Computed values

r2SCAN run on LaCu9Zn3 [C2/m, No. 12] finished: L* = 85, color coordinate a* = 5, b* coordinate in CIELAB colour space = 8, CIELAB chroma = 9
HSE06 run on TlCoMnCl6 [P1] finished: maximum absolute local magnetic moment on Mn (atomic-sphere integration) = 3.80 Bohr magnetons, maximum absolute local magnetic moment on Co (atomic-sphere integration) = 2.67 Bohr magnetons
r2SCAN+U+rVV10 run on Tl2SrFeBr6 [P-1] finished: electron band mass = 29.00 mₑ
r2SCAN run on Ra2PuSnO6 [Fm-3m, No. 225] finished: E_form = -2.84 eV per atom
HSE06 run on VSbSe3 [Pnma, No. 62] finished: calculated minimum direct band gap = 0.79 eV, calculated SOC-corrected band gap = 0.77 eV
r2SCAN run on EuHfSi2O7 [C2], 151Eu Mössbauer spectrum finished: europium isomer shift referenced to EuF3 = -12.9 mm/s, eQV_zz(Eu) = 34.33 mm/s, Eu-site Vzz = 27.3 ×10²¹ V/m², electric field gradient asymmetry η at the europium nucleus = 0.65
r2SCAN run on Ti6NbIn3 [P21/m] finished: calculated Eg = 0.00 eV
r2SCAN run on HfTaNb4 [C2/m, No. 12] finished: E_form = 0.04 eV per atom
r2SCAN run on MgNiCuZn [F-43m, No. 216] finished: imaginary part of the interband dielectric function at 0.5 eV = 33, imaginary part of the interband dielectric function at 0.75 eV = 11, imaginary part of the interband dielectric function at 1 eV = 4.9, imaginary part of the interband dielectric function at 1.25 eV = 6.6, imaginary part of the interband dielectric function at 1.5 eV = 8.6, imaginary part of the interband dielectric function at 2 eV = 8.4
r2SCAN run on Zr3Co2Ir [Cmmm, No. 65] finished: reflectivity at 450 nm = 48 %, reflectivity at 550 nm = 47 %, reflectivity at 633 nm = 47 %, reflectivity at 650 nm = 47 %
r2SCAN run on Y2CoNiB2N2 [P-4m2] finished: E_form = -1.18 eV per atom
r2SCAN run on Ti3RhAl2C [Fd-3m] finished: ⟨V_Bader⟩(Ti) = 10.5 Å^3, ⟨V_Bader⟩(Rh) = 29.7 Å^3, ⟨V_Bader⟩(Al) = 10.5 Å^3, ⟨V_Bader⟩(C) = 14.3 Å^3
r2SCAN run on SrAl12 [I4/mmm] (remark: metallic, and in good metals electrons carry most of the heat) finished: bulk/shear modulus ratio = 2.29, P-wave velocity VP = 6.34 km/s, sound velocity vT (shear mode) = 3.33 km/s, mean acoustic wave velocity = 3.73 km/s, TD = 423 K, glass limit of κ_lat = 1.0 W/m·K
r2SCAN+U+rVV10 run on Cs4MnSb2Br12 [R-3m, No. 166] finished: formation energy relative to the convex hull = 5 meV atom⁻¹, ρ = 4.43 g/cm3, formation energy with SOC = -1.415 eV per atom
r2SCAN run on Y3CuO [Cmcm, No. 63] finished: average Bader charge of Y = 1.32 e, average Bader charge of Cu = -2.25 e, average Bader charge of O = -1.57 e
HSE06 run on Li4Y3VO8 [C2, No. 5] finished: maximum absolute local magnetic moment on V (atomic-sphere integration) = 1.57 Bohr magnetons
r2SCAN+rVV10 run on InTeS2 [R-3m, No. 166] finished: E_form = -0.40 eV per atom
r2SCAN run on Hf4NiAs [I422] finished: L* = 75, color coordinate a* = 3, b* coordinate in CIELAB colour space = 2, CIELAB chroma = 3
r2SCAN run on Ba3EuF10 [P-1, No. 2] finished: E_form = -3.83 eV per atom
r2SCAN run on Pb2(BO3)Br [P321, No. 150] finished: bulk/shear modulus ratio = 2.19, P-wave velocity VP = 2.91 km/s, sound velocity vT (shear mode) = 1.55 km/s, mean acoustic wave velocity = 1.73 km/s, TD = 187 K, glass limit of κ_lat = 0.44 W/m·K
r2SCAN run on Mg4SnN4 [P-1, No. 2] finished: second-order elastic constant C11 = 226 GPa, second-order elastic constant C12 = 51.8 GPa, second-order elastic constant C13 = 72.5 GPa, second-order elastic constant C22 = 239 GPa, second-order elastic constant C23 = 57.7 GPa, second-order elastic constant C33 = 243 GPa
HSE06 run on ScCuSn [P-62m, No. 189] finished: calculated Eg = 0.00 eV
HSE06 run on Rb2Cd3ZnF12 [R-3m, No. 166] finished: maximum absolute local magnetic moment on Zn (atomic-sphere integration) = 0.23 Bohr magnetons, maximum absolute local magnetic moment on F (atomic-sphere integration) = 0.15 Bohr magnetons, maximum absolute local magnetic moment on Cd (atomic-sphere integration) = 0.10 Bohr magnetons
r2SCAN run on CsNiNp2S4 [Cmcm, No. 63] finished: Ni-projected spin moment magnitude from a calculation with spin-orbit coupling = 0.64 Bohr magnetons, Np-projected spin moment magnitude from a calculation with spin-orbit coupling = 3.37 Bohr magnetons, net spin magnetic moment including spin–orbit interaction = 6.75 μB per formula unit